DFT results

Within HLE16, pyrochlore Bi2Sn2O7 (Fd-3m) (-1% biaxial strain in the (110) plane) (remark: doubtful) is found to have an electron effective mass of 2.11 m_e.
the magnesium aluminum tin oxide MgAl2SnO6 (R3, No. 146) was studied in HSE06 hybrid DFT, where its lattice constant a equals 5.004 Å, its lattice constant c equals 13.39 Å, its density equals 5.028 g/cm³ and its mean distance to the nearest neighbour equals 1.900 Å.